formula & symmetry & case & method & remark & result & experimental value \\
\hline
RuNiGe$_{2}$(010) & No. 26 & slab thickness = 18.5 Å & PBEsol & - & work function 4.41 eV & - \\
Lu2O3 & Ia-3 & neutral Lu vacancy (site 2 of 2), 40-atom cell & PBE+D3(BJ) & - & net μ$_{spin}$ per cell 2.992 μ_B; highest spin magnetic moment among all atomic sites 0.194 μ_B & - \\
rock-salt lead selenide(001) & - & slab thickness = 15.4 Å & HSE06 & - & EA 3.62 eV & PbSe (Fm-3m): electron affinity = 4.2 eV \\
NaCl-type neodymium monoxide & - & - & PBEsol & doubtful & D(E) averaged from about 0.2 eV below to about 0.2 eV above E$_{F}$ 2.960 states/eV per atom; electron spin polarization in an energy window around E$_{F}$ 90.85 % & - \\